DFT results

compound	symmetry	method	result
GaSiSb	No. 111	r2SCAN+rVV10	density 4.79 g/cm³; energy above competing phases 65 meV/atom; cohesive energy 3.62 eV/atom; states at Fermi level 0.03 per eV per atom
InFeZnO4	No. 11	r2SCAN+U	volume 12 Å³/atom
C3HBN	No. 164	diffusion Monte Carlo on cohesion (with LDA's fixed nodes, against r2SCAN+rVV10)	correction by diffusion Monte Carlo to the cohesive energy -0.01 eV per atom
Cr8Zn2CuGdS16	No. 160	r2SCAN	bulk modulus 91 GPa